When Pt₂Ta in Cmcm, #63 is calculated with AM05, the enthalpy of formation is -0.75 eV atom⁻¹.
When beta-RhLiO₂ is calculated with r2SCAN, the enthalpy of formation is -1.47 eV atom⁻¹.
We ran BEEF-vdW on W4Cu in I4/mmm and found that its enthalpy of formation is 0.28 eV atom⁻¹.
We ran PBEsol on Na3La2AcTe6 in C2/m and found that its enthalpy of formation is -1.36 eV atom⁻¹.
We ran r2SCAN+D3(BJ) on AgMgCsSe₂ in Cmme, #67 and found that its enthalpy of formation is -1.13 eV atom⁻¹.
When Cu₂La₂I in P-6m2, #187 is calculated with r2SCAN, the enthalpy of formation is -0.74 eV atom⁻¹.
When CaIn2Se4 in Fd-3m is calculated with PET-OMat-S (machine-learned potential), the enthalpy of formation is -0.86 eV atom⁻¹.
We ran WC on Al₂AuPd₃Mg₄ in C2, #5 (remark: doubtful: it includes the strain energy of another functional's geometry) and found that its enthalpy of formation is -0.61 eV atom⁻¹.
We ran r2SCAN+D3(BJ)-ATM on Zr₃Cd₂O₈ in C2/m, #12 (remark: doubtful: it includes the strain energy of another functional's geometry) and found that its enthalpy of formation is -2.89 eV atom⁻¹.
We ran SevenNet-0+D3(BJ) (machine-learned potential) on CdMgSeTe in Cc, #9 and found that its enthalpy of formation is -0.75 eV atom⁻¹.
We ran optB88-vdW on Lu₂Si₂O₇ in C2/m, #12 and found that its enthalpy of formation is -3.50 eV atom⁻¹.
We ran r2SCAN on InYO₃ in R3c, #161 and found that its enthalpy of formation is -2.82 eV atom⁻¹.
When Zr₂Hf₃S₆Se₄ in P3m1, #156 is calculated with r2SCAN+D3(BJ), the enthalpy of formation is -1.75 eV atom⁻¹.
When InSiCN in P3m1 is calculated with RPA@r2SCAN, the enthalpy of formation is -0.15 eV atom⁻¹.
When Hg₅Cd₃S₆Se₂ in P3m1, #156 is calculated with HSE06 (remark: doubtful: it includes the strain energy of another functional's geometry), the enthalpy of formation is -0.42 eV atom⁻¹.
We ran HSE06 on AlIn₄PAs₄ in I-4m2, #119 (remark: doubtful: it includes the strain energy of another functional's geometry) and found that its enthalpy of formation is -0.40 eV atom⁻¹.